DFT results

| Compound | Symmetry | Case | Method | Result | lab value |
|---|---|---|---|---|---|
| CrSn8Ge7F48 | Fmmm | - | GGA-PBEsol | mean atomic volume 18.1 Å³/atom | - |
| La2Ni4GeSb3 | P4mm | - | r²SCAN | density ρ 8.10 g/cc; energy relative to the most stable decomposition products 72 meV per atom; cohesion energy 4.49 eV atom⁻¹; N(EF) 0.57 per eV per atom | - |
| ZnGa2GeN4 | I-42m | - | r²SCAN | optical dielectric constant calculated with r2SCAN 5.59 | - |
| fcc Co | - | double counting: fixed, kelvin: 600 | r²SCAN+DMFT at 600 K with a fixed double counting | magnetic-ion contribution to the states at the poorer edge of the DMFT gap (0 if there is no gap or a wide band sets it) 0.00 % | - |
| CaAg6Si2 | P4/mmm | - | r²SCAN | enthalpy of formation -0.15 eV atom⁻¹ | - |
| LaLuO3 | Pnma | - | r²SCAN+rVV10 | DOS effective mass of electrons mde 3.32 m0; DOS effective mass md* for holes 2.93 m0; minimum energy separation to the next conduction band for states near the CBM 0.13 eV; smallest principal value of the conduction-band effective mass tensor 2.03 m0; heaviest principal electron mass 8.48 m0; magnitude of the exchange splitting of the conduction band edge 0.00 eV | - |
| inverse trirutile Cr2WO6 | - | - | the spin-polarised Bethe-Salpeter equation (on G0W0's levels from HSE06) | lowest ligand-field (d→d) transition energy in the Bethe-Salpeter approach 1.70 eV | - |
| LTA-type zeolite SiO2 (1 1 1) | - | - | r²SCAN | surface energy γ 0.67 J m⁻² | SiO2 (amorphous): mean surface energy = 0.259 J/m² (296 K, surface in air, HF solution calorimetry) |